- PbP2O6 (C2/m): hybrid DFT (HSE06) conduction-band effective mass 0.59 m₀
- NaTaN2 (#166): DFT (r2SCAN) (remark: doubtful) directionally averaged hole effective mass (harmonic mean) 0.361 m₀
- GaAs (#194): HLE17 density of states within about 0.2 eV of the Fermi energy 0.445 states/eV per atom, Fermi velocity averaged over the Fermi surface 7.787 10⁵ m/s
- Y2ScInN4 (#47): MACE-MPA-0+D3(BJ) (machine-learned potential) shear modulus (VRH average) 122.8 GPa, aggregate Young's modulus Y (VRH) 298.5 GPa, ν_VRH 0.216, longitudinal wave speed c_L in a polycrystal 7.422 km/s, isotropic aggregate V_S 4.469 km/s, Debye temperature from elastic constants 621.2 K
- KNaCdS2 (P2/c), on the lattice of KAgCdS2: DSH+SOC calculated band gap 3.3 eV
- GeSn3O4 (#38): r²SCAN+rVV10 (remark: doubtful: two programs disagree under rVV10) length of lattice vector b 7.236 Å
- CuAl2-type AgIn2, (001) plane strained biaxially by -2%: hybrid DFT (HSE06) calculated band gap 0.0 eV [observed: unstrained AgIn2 (C16, I4/mcm): band gap 0 eV (a metal, no gap)]
- Sr3Al2P4 (#15): r²SCAN+D3(BJ)-ATM orientationally averaged electronic relative permittivity ε_r,∞ 7.273, long-wavelength index of refraction (isotropic average) 2.697
- HgP2 (#33): PET-OMAD-S (machine-learned potential) bulk modulus K 62 GPa
- Al2S3 (#60), using the Ga2S3 cell parameters: GLLB-SC calculated band gap 4.7 eV [observed: unstrained Al2S3 (wurtzite): band gap 4.1 eV (298 K)]
- Hf2RuN3 (#71): DFT (r2SCAN) lowest Γ-point phonon frequency excluding acoustic modes (imaginary reported as negative) -74.36 1/cm
- HfAu2Ga (#123): r²SCAN+SOC cell volume per atom 18 Å³/atom
- La4Al3PtGe4 (#5): DFT (r2SCAN) mean bond length at the Al site for 3-fold coordination 2.503 Å, mean bond length at the Pt site for 3-fold coordination 2.501 Å
- AgCoSe2 (#122): BEEF-vdW formation energy from the elements -0.1 eV per atom
- Ta4Nb4Ni3Pd (I4mm): DFT (r2SCAN) density of states within about 0.4 eV of the Fermi energy 0.803 states/eV per atom, energy of mixing ΔE_mix (reference states: TaNbPd and TaNbNi, both in space group P4/nmm) 12.63 meV atom⁻¹
- LuInOSe2 (#129): DFT-PBEsol shear modulus (VRH average) 32.02 GPa, aggregate Young's modulus Y (VRH) 84.80 GPa, second-order elastic constant C11 139.4 GPa, second-order elastic constant C12 52.92 GPa, second-order elastic constant C13 57.96 GPa
- Hg3Zn3S5Se (P3m1), on the lattice of Cd3Zn3S5Se: hybrid DFT (HSE06) calculated band gap 1.4 eV
- Si4Ge3Sn (#160): DFT (r2SCAN) cell volume per atom 23 Å³/atom
- CuHg2BS4 (I-4), +1.5% uniaxial strain along [100]: DFT-PBEsol strain energy 0.746 meV atom⁻¹, uniaxial stress (tension positive) 0.860 GPa
- Mg4ZnS3Se2 (#160), (0001) plane strained biaxially by -1%: DFT (r2SCAN) lowest Γ-point phonon frequency excluding acoustic modes (imaginary reported as negative) 36.50 1/cm, orientationally averaged electronic relative permittivity ε_r,∞ 4.321, long-wavelength index of refraction (isotropic average) 2.079, Δn (n_e − n_o) -0.034
- Rb2SrIn (#123): rev-vdW-DF2 (remark: without LO-TO splitting) ω_max(Γ) 79 1/cm
- Mg2Al2Se3Te2 (#164): rVV10 lowest Γ-point phonon frequency excluding acoustic modes (imaginary reported as negative) 29.60 1/cm
- Rb2Li2PtO4 (#12): DFT (r2SCAN) lowest Γ-point phonon frequency excluding acoustic modes (imaginary reported as negative) 65.68 1/cm, orientationally averaged electronic relative permittivity ε_r,∞ 4.294, long-wavelength index of refraction (isotropic average) 2.072
- TaPdAl (#107): WC density of states within about 0.2 eV of the Fermi energy 0.338 states/eV per atom, Fermi velocity averaged over the Fermi surface 4.823 10⁵ m/s
- rock-salt LiF, (110) plane strained biaxially by +1.6%: DFT-PBEsol volumetric mass density 2.621 g/cm^3, ⟨d_NN⟩ 2.010 Å, shortest Li–X distance (X in the first shell) 2.010 Å, longest Li bond length in the first coordination shell 2.034 Å, lattice strain Δd/d_0 of the (110) planes -0.717 % [observed: unstrained LiF (Fm-3m): density 2.64 g/cm³ (single crystal, 295.4 K)]
- rock-salt GaN (#225), (110) plane strained biaxially by +4.5%: TM strain energy 54.20 meV atom⁻¹, mean in-plane stress σ_∥ (positive = tensile) 20.34 GPa
- Hf2TaInC (#123): SG4 cell volume per atom 17 Å³/atom
- CaMnF6 (#148), under biaxial strain of +1.5% in the (0001) plane, other dimensions fixed: DFT (r2SCAN) (remark: doubtful: it relaxed to a cell whose proportions differ from the given one's by over 8%) lowest Γ-point phonon frequency excluding acoustic modes (imaginary reported as negative) 96.87 1/cm
- BaSbBiO6 (#149): PBEsol+U (remark: doubtful) directionally averaged hole effective mass (harmonic mean) 4.358 m₀
- Rb4CdP2 (#166): WC (remark: doubtful: it includes the strain energy of another functional's geometry) formation energy from the elements -0.3 eV per atom
- CaS3 (#41), using the SrS3 cell parameters: hybrid DFT (HSE06) calculated band gap 2.1 eV
- B5N3P2 (#44): DFT (r2SCAN) formation energy from the elements -0.6 eV per atom